First-principles data

IrPtCu (P3m1); DFT (PBE); volume: 14 Å³/atom